First-principles data

Q: What does r2SCAN+rVV10 give for (CO2)3(BCl3) (space group R3)?
A: The magnetic moment is 0.00 Bohr magnetons per atom.

Q: What does DFT-r2SCAN give for In$_{5}$Pt$_{3}$ (space group R$\bar{3}$m)?
A: The magnetic moment is 0.00 Bohr magnetons per atom.

Task: estimate the DFT-r2SCAN result for As$_{15}$Ba$_{4}$Cs$_{4}$Cu$_{5}$Ni$_{11}$Si (space group P1).
Answer: magnetic moment 0.00 Bohr magnetons per atom

Task: estimate the DFT-r2SCAN result for Au5Zn (space group Cmmm).
Answer: magnetic moment 0.00 Bohr magnetons per atom

Task: estimate the r2SCAN+rVV10 result for RbSc13Hf6S32 (space group P2/m).
Answer: magnetic moment 0.00 Bohr magnetons per atom

Task: estimate the DFT-r2SCAN result for Ag$_{3}$LuO$_{6}$ (space group P3$_{1}$21).
Answer: magnetic moment 0.00 Bohr magnetons per atom

Task: estimate the r2SCAN+rVV10 result for rock-salt barium oxide (space group Fm$\bar{3}$m).
Answer: magnetic moment 0.00 Bohr magnetons per atom

Task: estimate the r2SCAN+rVV10 result for Ba$_{7}$PoS$_{6}$ (space group R$\bar{3}$).
Answer: magnetic moment 0.00 Bohr magnetons per atom

Task: estimate the r2SCAN+rVV10 result for CdCs$_{2}$O$_{7}$Zn$_{5}$ (space group Pmn2$_{1}$).
Answer: magnetic moment 0.00 Bohr magnetons per atom

Task: estimate the DFT-r2SCAN result for Hf$_{2}$IrRe (space group P4/mmm).
Answer: magnetic moment 0.00 Bohr magnetons per atom

Q: What does DFT-r2SCAN give for O$_{6}$TlW$_{2}$ (space group Cmmm)?
A: The magnetic moment is 0.00 Bohr magnetons per atom.

Task: estimate the r2SCAN+rVV10 result for BaF$_{2}$HLaO (space group P4mm).
Answer: magnetic moment 0.00 Bohr magnetons per atom

Task: estimate the r2SCAN+rVV10 result for S$_{3}$SnZr (space group Pnma).
Answer: magnetic moment 0.00 Bohr magnetons per atom

Q: What does DFT-r2SCAN give for B$_{2}$CV$_{2}$ (space group R$\bar{3}$m)?
A: The magnetic moment is 0.00 Bohr magnetons per atom.

Q: What does DFT-r2SCAN give for Ir$_{2}$MgO$_{8}$Rh (space group Immm)?
A: The magnetic moment is 0.00 Bohr magnetons per atom.

Q: What does DFT-r2SCAN give for C$_{6}$Nb$_{7}$ (space group R$\bar{3}$)?
A: The magnetic moment is 0.00 Bohr magnetons per atom.

Q: What does r2SCAN+rVV10 give for AsBO$_{6}$Si (space group C2)?
A: The magnetic moment is 0.00 Bohr magnetons per atom.

Task: estimate the HSE06+D3 result for Pt$_{17}$S$_{36}$Zn (space group P2/m).
Answer: magnetic moment 0.01 Bohr magnetons per atom

Q: What does DFT-r2SCAN give for Ca$_{4}$SnTe$_{5}$ (space group P2$_{1}$/m)?
A: The magnetic moment is 0.00 Bohr magnetons per atom.

Task: estimate the DFT-r2SCAN result for LaPPdRh (space group Cmcm).
Answer: magnetic moment 0.00 Bohr magnetons per atom

Task: estimate the DFT-r2SCAN result for Al$_{2}$CS (space group Pmc2$_{1}$).
Answer: magnetic moment 0.00 Bohr magnetons per atom

Q: What does B3LYP give for Sr15Sn(CN2)16 (space group R3m)?
A: The magnetic moment is 0.00 Bohr magnetons per atom.

Task: estimate the DFT-r2SCAN result for Ge$_{10}$Ho$_{3}$Ir$_{4}$Sr$_{2}$ (space group P4/mbm) (remark: 4f moments left out).
Answer: magnetic moment 0.00 Bohr magnetons per atom

Task: estimate the revTPSS result for Nb$_{5}$Re$_{3}$ (space group Im$\bar{3}$m).
Answer: magnetic moment 0.00 Bohr magnetons per atom